Crystal  System  Method  Remark  Result
single layer of NbOI<sub>2</sub>-type NbOCl<sub>2</sub>  ε<sub>xx</sub> = ε<sub>yy</sub> = -2%, geometry optimized from a polar structure  PBEsol  not checked against measurements; it has no polar well  absolute VBM position (referenced to the vacuum above) -5.919 eV; energy of the conduction band bottom with the top-side vacuum level set to zero -5.271 eV
one monolayer of Si<sub>2</sub>STe in the SnS structure type, oriented with Si,S above and Si,Te below  geometry optimization started from a polar phase  r2SCAN  not checked against measurements; another form is lower than the polar one  absolute VBM position (referenced to the vacuum above) -5.001 eV; energy of the conduction band bottom with the top-side vacuum level set to zero -3.702 eV
monolayer of GaInS<sub>3</sub> adopting the α-In<sub>2</sub>Se<sub>3</sub> structure, layer sequence S–In–S–Ga–S from top to bottom  polar start, lower cation fourfold and upper cation sixfold coordinated, relaxed  r2SCAN+rVV10  not checked against measurements  VB edge position at Γ relative to E<sub>vac</sub> on the upper side -7.210 eV; E<sub>C</sub>(Γ) − E<sub>vac</sub>,top -5.860 eV
monolayer of AlInSe<sub>3</sub> adopting the α-In<sub>2</sub>Se<sub>3</sub> structure, layer sequence Se–In–Se–Al–Se from top to bottom  polar start, lower cation fourfold and upper cation sixfold coordinated, relaxed  r2SCAN+rVV10  not checked against measurements; another form is lower than the polar one  valence band edge relative to the vacuum level above the top surface (at 0.12 of the distance from Γ to M) -6.530 eV; E<sub>C</sub>(Γ) − E<sub>vac</sub>,top -5.008 eV
antiparallel GaSe-type AlSe/PtSe<sub>2</sub> heterobilayer (AlSe on top) in AbC/AccA stacking  sites labeled bottom to top, uppercase for anions and lowercase for cations, strained to the same lattice parameter  rev-vdW-DF2 with spin-orbit coupling  not checked against measurements  VBM relative to the vacuum level above (at 0.25 of the way from Γ to K) -5.344 eV; proportion of the valence-band-edge state localised in layer 1 from the bottom 78 %; proportion of the valence-band-edge state localised in layer 2 from the bottom 22 %; CBM with respect to the top-surface vacuum level (at 0.48 of the distance from Γ to M) -4.271 eV; wavefunction weight on layer 1 from the bottom at the conduction band edge E<sub>c</sub> 95 %; wavefunction weight on layer 2 from the bottom at the conduction band edge E<sub>c</sub> 5 %
vertically stacked bilayer of ZrSSe over PtSe<sub>2</sub> (ZrSSe ordered Se-Zr-S from below) in AbC AbC stacking  sites labeled bottom to top, uppercase for anions and lowercase for cations, strained to the same lattice parameter  optB86b-vdW  not checked against measurements  absolute VBM position (referenced to the vacuum above) -5.644 eV; energy of the conduction band bottom with the top-side vacuum level set to zero -5.335 eV
a bilayer of SnSSe (Se-Sn-S from the bottom) on ZrSe2 in AbC BcA stacking  sites lettered from the bottom, anions in capitals, strained to a common lattice  rev-vdW-DF2  not checked against measurements  absolute VBM position (referenced to the vacuum above) -6.144 eV; energy of the conduction band bottom with the top-side vacuum level set to zero -5.863 eV
AbbA BcA-stacked HfSSe/GaSe heterobilayer with HfSSe on top (S-Hf-Se from the bottom)  sites labeled bottom to top, uppercase for anions and lowercase for cations, strained to the same lattice parameter  HSE06 on r2SCAN+rVV10 geometries  not checked against measurements  VBM relative to the vacuum level above (at 0.17 of the way from Γ to K) -6.314 eV; proportion of the valence-band-edge state localised in layer 1 from the bottom 88 %; proportion of the valence-band-edge state localised in layer 2 from the bottom 12 %; conduction band minimum at M relative to the top vacuum level -4.831 eV; wavefunction weight on layer 1 from the bottom at the conduction band edge E<sub>c</sub> 0.00 %; wavefunction weight on layer 2 from the bottom at the conduction band edge E<sub>c</sub> 100 %
bilayer of GaSe-type Ga2SeTe (Se-Ga-Ga-Te from the bottom) on SnSe2 in AbC AbbA stacking  sites labeled bottom to top, uppercase for anions and lowercase for cations, strained to the same lattice parameter  LDA  not checked against measurements; rough, as the gap is nearly or fully closed  absolute VBM position (referenced to the vacuum above) -5.005 eV; energy of the conduction band bottom with the top-side vacuum level set to zero -4.982 eV
GaS monolayer on a polar CuBiP<sub>2</sub>S<sub>6</sub> monolayer  (√3×√3)R30° on (1×1), polar layer strained to fit, with GaS on its Cu-bearing face and its dipole pointing toward that face  rev-vdW-DF2  not checked against measurements  absolute VBM position (referenced to the vacuum above) -6.021 eV; energy of the conduction band bottom with the top-side vacuum level set to zero -4.050 eV
bilayer of GaSe-type GaInTe2 (Te-Ga-In-Te from the bottom) on GaSe-type GaInTe2 (Te-In-Ga-Te from the bottom) in AbbA CbbC stacking  atomic planes listed from the bottom, A/B/C for anions and a/b/c for cations  LDA  not checked against measurements  absolute VBM position (referenced to the vacuum above) -5.063 eV; energy of the conduction band bottom with the top-side vacuum level set to zero -4.384 eV
bilayer of GaSe-type GaInS2 (S-In-Ga-S from the bottom) on SnS2 in AbC AccA stacking  sites labeled bottom to top, uppercase for anions and lowercase for cations, strained to the same lattice parameter  r2SCAN+rVV10  not checked against measurements  VBM relative to the vacuum level above (at 0.28 of the way from Γ to K) -6.324 eV; proportion of the valence-band-edge state localised in layer 1 from the bottom 15 %; proportion of the valence-band-edge state localised in layer 2 from the bottom 85 %; conduction band minimum at M relative to the top vacuum level -4.769 eV; wavefunction weight on layer 1 from the bottom at the conduction band edge E<sub>c</sub> 97 %; wavefunction weight on layer 2 from the bottom at the conduction band edge E<sub>c</sub> 3 %